DFT results

When ordered Sn0.75Si0.25O2 [Cmmm] is calculated with DFT-r2SCAN, the lowest zone-centre optic mode frequency (negative when imaginary) is 132.2 cm-1, the lattice thermal conductivity (κ_xx + κ_yy + κ_zz)/3 at 300 K is 26.27 W m⁻¹ K⁻¹ and the directionally averaged lattice thermal conductivity at 300 K without isotope scattering is 27.34 W m⁻¹ K⁻¹.
We ran PET-OMat-S (machine-learned potential) on As1 Ca2 Mg1 Sb1 [Cmc2_1] and found that its lowest zone-centre optic mode frequency (negative when imaginary) is 56.45 cm-1, its lattice thermal conductivity (κ_xx + κ_yy + κ_zz)/3 at 300 K is 1.249 W m⁻¹ K⁻¹ and its directionally averaged lattice thermal conductivity at 300 K without isotope scattering is 1.261 W m⁻¹ K⁻¹.
We ran r²SCAN+D4 on rock salt CaO [Fm-3m] ([110]–[001] shear strain: +3.6%) and found that its lowest zone-centre optic mode frequency (negative when imaginary) is 284.8 cm-1, its mean high-frequency relative permittivity is 3.529 and its orientationally averaged refractive index in the long-wavelength limit is 1.879. In the lab, unstrained CaO (Fm-3m) shows an electronic permittivity of 3.28 (square of refractive index, labelled sodium D line). In the lab, unstrained CaO (cubic, Fm-3m) shows a refractive index of 1.837 (293 K).
When ordered Sn1.5Si1.5C [P3m1] is calculated with DFT-r2SCAN, the lowest zone-centre optic mode frequency (negative when imaginary) is -28.39 cm-1.